YPd2Sn (Fm-3m), r2SCAN structure by r2SCAN + spin-orbit coupling + Boltzmann transport with a constant relaxation time (remark: the same calculation in r2SCAN missed its lab check on Hall coefficients for a constant mean free path; the lattice has imaginary phonons at 295 K in one or more functionals) => weak-field ordinary Hall coefficient at 295 K 3.92 ×10⁻¹⁰ m³/C
gallium nitride (P6_3mc, no. 186), H_i at the ⟨c⟩ screw threading dislocation core, b = [0001], line direction [0001], lowest-energy core found, one defect every 10.4 Å along the line by r2SCAN (remark: this method missed its lab check in Si) => E_b to the dislocation (q = +1, E_b > 0 attractive) 2.07 eV, E_b to the dislocation (q = -1, E_b > 0 attractive) 3.39 eV
silanol-terminated SiO2(101) in the α-cristobalite structure, α_OH = 4.9 OH/nm² (single silanols only), reaction O-H* + HfI4 → O-HfI3* + HI (first ligand exchange), in-plane supercell area 1.63 nm² by rev-vdW-DF2//r2SCAN+rVV10 (remark: r2SCAN+rVV10 missed its lab check on barriers; a lower path may exist) => barrier height referenced to the adsorbed state 0.47 eV, E_TS relative to separated reactants -0.39 eV, reverse barrier from an intermediate 0.34 eV, overall energy barrier including desorption (largest rise from any state to a later one) 0.53 eV
zinc-blende GaAs (F-43m), Pt on Ga's site, charge -1, no free-carrier scattering, 1e20 defects/cm³ by r2SCAN + T-matrix and Boltzmann transport (remark: this method missed its lab check on dopants that give free carriers; the defect's scattering is probably a little low; rough, as its electronic state depends on the k-points; sensitive to a small gap between the defect's levels) => κ_lat(200 K) 24.5 W m-1 K-1, κ_lat(400 K) 14.9 W m-1 K-1, κ_lat(600 K) 10.9 W m-1 K-1
gas-phase reaction CHCCHCHCCH → CHCCHCHCC + H by a collision-limit estimate on ωB97M(2)//PBE0-D3(BJ) with Lindemann falloff (remark: not checked against measurements) => log10 of an upper bound on the rate constant in s⁻¹ at 300 °C, in 100 Pa of N2 -32.1
H atom transfer from adsorbed CH2CHCHCH2 to the Si-terminated C54-TiSi2(111) surface, leaving CH2CHCHCH* by RPBE//rev-vdW-DF2 (remark: not checked against measurements; the surface itself rearranges) => ΔE_rxn (species adsorbed separately) 0.50 eV
clean TiN(100), bis(dimethylamino)dimethylsilane adsorbed, in-plane cell area 1.16 nm² by r2SCAN+rVV10 => difference in cell dipole moment, after minus before adsorption (positive if its positive end points outward) 0.61 e Å, change in work function upon adsorption -0.97 eV, ΔE_ZPE of adsorption 0.09 eV, harmonic-limit adsorption entropy at 250 °C, 1 bar -238 J/(mol K)
bare Co(0001) versus methylated amorphous SiO2 (a model of SiOCH), with 2.8 Si-CH3 and 1.4 OH per nm², initial uptake of bis(ethylcyclopentadienyl)ruthenium after the inhibitor (dimethylamino)trimethylsilane (100 Pa; a layer with a one-molecule gap in each cell wherever it stays, which leaves SiOCH with none), gas-phase precursor at a pressure of 10 Pa by transition-state theory on rev-vdW-DF2//r2SCAN+rVV10 (no better than guessing on published processes) (remark: this method missed its lab check on sticking probabilities; first steps on ideal surfaces, not a film's selectivity; one patch of a glass that a learned potential made; the limits are for a further step that takes 1 s or no time; the slab may have a lower form; this approach missed its lab check on selectivity; uptake on Co(0001) is rough; uptake on SiOCH may be too high) => log10 uptake-rate ratio, Co(0001) over SiOCH, at 150 °C (lower bound) 15.8, upper limit of the common logarithm of the uptake rate on Co(0001) divided by that on SiOCH, 150 °C 18.7
polar orthorhombic (Pca21) Hf0.5Zr0.5O2 with Ti on 6.25% of the cation sites, clamped to the polar phase's (111) plane at +3% biaxial strain, in its own lowest orientation, one quasi-random Hf15Zr15Ti2O64 cell by r2SCAN+rVV10 (remark: not checked against measurements) => pseudocubic short-axis length 5.084 Å, intermediate pseudocubic lattice parameter 5.090 Å, longest edge of the pseudocubic cell 5.331 Å
polar orthorhombic (Pca21) HfO2 with Ce on 6.25% of the cation sites, (111) film at +3% biaxial strain, one quasi-random Hf30Ce2O64 cell, single domain, axis 1 the long one and 3 along the polarization as counted from fluorite by r2SCAN (remark: not checked against measurements) => stiffness matrix element C44 78 GPa, stiffness matrix element C55 14 GPa, stiffness matrix element C66 86 GPa
the gas-phase ligand exchange TiBr4 + BCl3 → TiBr3Cl + BBrCl2 by PW6B95-D3(BJ)//ωB97X-D3(BJ) (remark: not checked against measurements) => ΔH_TS (298 K, singlet, step 1 of 2, vs. separated reactants) 33.2 kJ/mol
the gas-phase abstraction Ir(MeCp)(cod) + H → Ir(cyclo[CH2CH2CHCHCH2CHCHCH])(MeCp) + H2, cod: 1,5-cyclooctadiene by ωB97M-V//ωB97X-D3(BJ) => Eckart tunneling correction factor for the highest transition state at 100 °C 2.9, Eckart tunneling correction factor for the highest transition state at 200 °C 2, Eckart tunneling correction factor for the highest transition state at 300 °C 1.6, Eckart tunneling correction factor for the highest transition state at 400 °C 1.4
aqueous cleavage of the In-O bond of In(OH)2(H2O)-OGa(OH)2(H2O) (a cluster model of an oxide of In, Ga, Zn or Sn, such as IGZO or ITO) by H2O2 (keeping its O-O bond), 3 additional explicit H₂O, etchant at 1 mol L⁻¹, path starting with binding of the new group at the metal center by ωB97M-V/C-PCM//B3LYP-D4 (remark: this method missed its lab check; includes the metal's uptake of water; the metal may hold too few waters; forms with a further bridge, which can be much lower, were left out) => G(reactant complex) − G(separated reactants) at 25 °C -53.9 kJ/mol, Gibbs free energy change at 25 °C from the separated reactants to transition state 1 (In-O bond-forming step) -41.2 kJ/mol, Gibbs free energy at 25 °C of intermediate Int1 (after the metal binds a new ligand other than water, before bond cleavage) referenced to the infinitely separated reactants -57.9 kJ/mol, Gibbs free energy of TS2 (2 H transfers) relative to the separated reactants at 25 °C -47.4 kJ/mol, ΔG(IM2) relative to isolated reactants (bond unbroken, new metal-bound group other than H₂O, T = 25 °C) -67.1 kJ/mol, G(TS3, In-O breaking) − ΣG(isolated reactants) at 25 °C -8.8 kJ/mol
underdense amorphous InGaZnO4 of density 5.24 g/cm³, O atom (bonded to 2 In and 2 Zn; 3.26 Å from the defect) at interstitial H (charge -1; as a hydroxyl; nearest metals Zn at 2.7 Å, In at 2.8 Å, Ga at 2.8 Å, In at 3.0 Å and Zn at 3.1 Å) by r2SCAN (remark: not checked against measurements; a learned potential made the glass; metals trap two of the electrons, and in HSE06 such forms are almost never as stable as charge +1; includes a lasting rearrangement of the glass; without the cell's charged background, about 0.2 eV higher per unit of positive charge; with the core hole its sign may differ) => initial-state O 1s core-level binding energy shift relative to the O average in the defect-free film 0.33 eV, O 1s binding energy shift without final-state effects, relative to the same atom in the absence of the defect 0.01 eV
palladium silicide (P-62m, no. 189), unsupported (10-10) film with a thickness of 0.56 nm, made, 7-atomic-layer slab, Pd-terminated on both sides, unrelaxed spacing of 0.34 Å to the subsurface Si layer by r2SCAN => electronic density of states at the Fermi energy, N(E_F) 0.270 states/(eV atom)
elementary step HCOOH* → COOH* + H* on O-covered Mo(110) with 6.2 preadsorbed O atoms per nm², slab cell with a surface area of 1.12 nm² by harmonic transition-state theory on r2SCAN+rVV10//rev-vdW-DF2 (remark: the same calculation in rev-vdW-DF2 missed its lab check on clean surfaces' barriers; the barrier may be too high, as the path starts above the reactants' lowest state; the layer rearranges into a higher form than its reference, and a lower one may exist; any barrier to entering the layer is left out) => common logarithm of the reaction probability per surface collision from the gas phase at 300 °C, layer blocking not included 0.0
reaction Ti(C6H6)* → Ti* + C6H6* on Al-terminated γ-TiAl(110) by harmonic transition-state theory on RPBE//rev-vdW-DF2 (remark: may include the slab's own magnetism) => log10 of the rate constant of the forward reaction in s⁻¹ at 200 °C -8.0, log10 of the rate constant of the forward reaction in s⁻¹ at 300 °C -4.2, log10 of the rate constant of the forward reaction in s⁻¹ at 400 °C -1.4
TiAl3 (I4/mmm), Mo on Al's site, the lowest of the inequivalent sites, rich limits set by the pure elements or spontaneous vacancies, ignoring other compounds by optB86b-vdW on r2SCAN geometries (remark: not checked against measurements) => dissolution energy of Mo from bulk Mo (Ti-rich) 0.42 eV, dissolution energy of Mo from bulk Mo (Al-rich) 0.95 eV
a Ga dangling bond (backed by two As and one O) near the interface of Al2O3 on cation-terminated In0.5Ga0.5As(001), 0.5 Å into the In0.5Ga0.5As from interface 2, the lower cation-terminated (001) face of In0.5Ga0.5As against Al2O3, total charge +1, reaction: Ga-H + H on an anion → bare Ga + H2 by r2SCAN (remark: one path at one site in one model; not checked against measurements) => barrier for the forward reaction 0.79 eV, reverse energy barrier 0.28 eV, total-energy change from initial to final state 0.51 eV
aluminum nitride, Si-for-Al substitution, q = +1, n_def = 1 × 10²⁰ cm⁻³, no scattering by free carriers by PBEsol (partly with r2SCAN force constants) + T-matrix and Boltzmann transport (remark: the same calculation in r2SCAN missed its lab check on dopants that give free carriers; the defect's scattering is probably a little low) => in-plane (⊥ c) lattice thermal conductivity at 300 K 285 W m-1 K-1, phonon thermal conductivity parallel to the c-axis at T = 300 K 260 W m-1 K-1
titanium-doped ZrO2 in the polar Pca2_1 phase, Ti on 18.8% of cation sites, fully relaxed, one Zr26Ti6O64 SQS, lowest unconstrained polarization switching pathway found for 32 f.u. by r2SCAN+rVV10 (remark: the saddle is unconfirmed) => volume per cation at the transition state 33.48 Å3, theoretical energy band gap (at the transition state) 3.4 eV
gas-phase reaction Se(OEt)2 → Se(OH)(OEt) + C2H4 by transition-state theory on PBE0-D3(BJ) (remark: not checked against measurements) => log10[k∞(200 °C)/s⁻¹] -12.4, log10[k∞(300 °C)/s⁻¹] -7.8, log10[k∞(400 °C)/s⁻¹] -4.5
polar orthorhombic (Pca21) ZrO2 with Ca on 3.12% of the cation sites and compensating vacancies on 1.56% of the O sites, (001)-oriented film, ε = -1% (biaxial), one Zr31CaO63 special quasirandom structure, monodomain, x1 along the long cell axis, x3 along P referenced to fluorite by r2SCAN+rVV10 (remark: not checked against measurements) => stiffness matrix element C11 396 GPa, stiffness matrix element C22 377 GPa, stiffness matrix element C33 385 GPa, stiffness matrix element C23 134 GPa, stiffness matrix element C13 127 GPa, stiffness matrix element C12 171 GPa
non-crystalline Si4O5N2, one HF molecule, most favorable site in one cell, center to nearest glass atom 2.6 Å before insertion, shortest contact after insertion 1.62 Å for H–N by r2SCAN+rVV10 (remark: not checked against measurements; a learned potential made the glass; for the intact gas, which may also react with the glass) => ΔE_sol (free gas → dissolved state, negative if exothermic) -0.60 eV, zero-point correction to the dissolution energy 0.07 eV